compound	case	functional	remark	result
Pd at the Cu/TiN coincidence phase boundary with (111) planes facing each other and Ti-terminated TiN	1 solute per 0.66 nm², 4:3 surface unit cell match, twist angle 30°, TiN strain -2.4% and -2.4%	DFT (r2SCAN)	not checked against measurements; an idealized interface, with no sites tried inside the TiN; the conductor would break within itself first	E_seg,FS (solute, bulk Cu substitutional site to Cu fracture surface, negative if bound) -0.18 eV
amorphous oxide with a metal composition of In:Ga:Zn = 1:3:2	In atom (neighbours O at 2.12, 2.16, 2.22, 2.24 and 2.35 Å; nearest metal Zn at 3.05 Å; 1.95 Å from the defect) with the most spin in its sphere at an O vacancy (charge +1; the missing O was bonded to 1 In and 2 Zn; nearest metals In at 2.0 Å, Zn at 2.0 Å, Zn at 2.5 Å, In at 3.4 Å and In at 3.4 Å)	DFT (r2SCAN)	not checked against measurements; a learned potential made the glass; this method's Ga and In couplings were 30 to 70% too small in two measured radicals; the isotropic part lacks core polarization; this form is never the stable one in HSE06	Fermi contact term for ¹¹⁵In 3169 MHz; ¹¹⁵In hyperfine coupling tensor principal component (smallest in magnitude) 3088 MHz; A_mid(¹¹⁵In) (hyperfine principal value of intermediate magnitude) 3092 MHz; principal value of A(¹¹⁵In) with the largest magnitude 3328 MHz